DFT results

PaIn in No. 123 by LDA -> shear modulus μ 63 GPa, Young's modulus 154 GPa
Sc2SbTe in P-6m2 by r²SCAN -> average volume per atom 25.9 A^3/atom
Sc₄MgIn₃ in No. 51 by r2SCAN+rVV10 -> average volume per atom 22.1 A^3/atom
Sc₈As₄Se₃ in No. 12 by r²SCAN -> average volume per atom 21.3 A^3/atom
Mg₂CdS₃ in No. 43 by r²SCAN -> ε_∞ 4.25, frequency of the lowest-lying optic mode at the zone centre 43 cm-1, ω_max(Γ) with LO–TO splitting 407 cm-1, mean wavenumber of the polar vibrational modes 255 cm-1
antiperovskite Y₃SnC by r²SCAN -> shear modulus μ 68 GPa, Young's modulus 161 GPa
Sr₂Mo₃O₈ in No. 186 by r2SCAN+U -> calculated E_g (direct) 2.13 eV
perovskite SrHfS3 in Pnma by r2SCAN, averaged at 300 K, over all directions -> average hole effective mass 0.68 mₑ
α-YDS by HSE06 -> calculated electronic band gap 6.48 eV
2H-AgGaO2 in P63/mmc, (10-10) surface by r²SCAN -> ionization potential 5.59 eV
B1 scandium arsenide by r²SCAN -> shear modulus μ 61 GPa, Young's modulus 151 GPa
V₂BC in No. 63, (111) surface plane by r²SCAN -> work function φ 4.45 eV
stannite Cu2CdSnS4 in I-42m by r2SCAN, harmonic -> r2SCAN rms vibrational amplitude of Sn per Cartesian direction at 298 K 0.0949 Å
Li₄Mn₃O₈ in No. 166 by r2SCAN+U (remark: the magnetic order is undecided) -> largest local moment 2.63 Bohr magnetons, magnetization 0.76 T, E(lowest non-FM order) − E(FM) 0.0 meV per magnetic atom
Lu₃InS₆ in No. 36 by r2SCAN+rVV10 -> average volume per atom 22.2 A^3/atom
La₄SiO₂ in No. 63 by r2SCAN+rVV10 -> E_form -1.99 eV per atom
Ba₄FeIrO₈ in No. 65 by r²SCAN -> K_0 103 GPa
CaAg10Zn2 in Fmmm by r2SCAN with the coupling to phonons -> Sommerfeld coefficient γ (r2SCAN, SOC-corrected where applicable) 11.72 mJ/(mol K²)
Sb₈Te₉ in No. 166 by Boltzmann equation in r2SCAN+rVV10 -> average phonon linewidth-to-frequency ratio at 300 K from the Boltzmann transport equation with r2SCAN 3.07 %
ordered In₁.₅Al₀.₅O₃ in No. 206 by DD-r2SCANH with spin-orbit coupling -> calculated electronic band gap 4.13 eV
Zn₂Sn₂SbAs₃ in No. 5, (201) surface plane by r2SCAN+rVV10 -> surface energy σ 0.77 J/m²
MgHfN2 in I41/amd by Boltzmann equation in the hybrid HSE06 -> off-diagonal fraction κ_OD/κ_L at 300 K from phonon Boltzmann transport at the HSE06 level 1.96 %, max/min LTC anisotropy at 300 K (DFT-HSE06 + BTE) 1.16, lattice contribution to the thermal conductivity at 300 K, minimized over direction (Boltzmann equation, HSE06 hybrid functional) 13.86 W/m-K, mean relative phonon linewidth at 300 K (BTE, HSE06) 1.59 %, κ_l,avg (HSE06, T = 300 K) 15.3 W/m-K
ordered Hg₀.₅Zn₀.₅O in No. 166 by an optimally tuned hybrid (PBE-based, with a spin-orbit correction) -> calculated difference between the minimum direct gap and the fundamental gap with the optimally tuned hybrid functional 0.07 eV
low-temperature covellite (cupric sulfide) by r2SCAN+rVV10 -> E_form -0.28 eV per atom; vs experiment: CuS (covellite, P63/mmc): formation enthalpy = -53.1 kJ/mol, or -0.275 eV/atom (298.15 K)
InNb3O9 in P21 by r²SCAN -> r2SCAN electronic dielectric constant 5.48
Zr3SnO8 in P2, temperature: 300 by r²SCAN -> κ_L,c(300 K) from DFT (r2SCAN) + phonon BTE 8.22 W/m-K
HfTeSe4 in P2/m by r2SCAN+rVV10 -> calculated density 6.43 g/cm3, ΔE vs. competing phases 31 meV atom⁻¹, cohesive energy E_c 4.09 eV per atom
(C₂H₁₀N₂)Br₂ in No. 12 by HSE06 -> calculated electronic band gap 5.90 eV
RuMo₂Se₄ in No. 2, (001) surface plane by r²SCAN -> surface energy σ 0.26 J/m²
Nd₅Mg in No. 155 by r2SCAN+rVV10 -> K_0 35 GPa
ilmenite-type calcium metaplumbate by r2SCAN+U -> calculated density 6.78 g/cm3, ΔE vs. competing phases -20 meV atom⁻¹
ordered GaSb₀.₇₅As₀.₂₅ in No. 121 by r²SCAN -> r2SCAN electronic dielectric constant 14.54; vs experiment: GaSb0.75As0.25 (alloy): electronic permittivity = 12.1 (film, 77 K, spectral thermal emittance)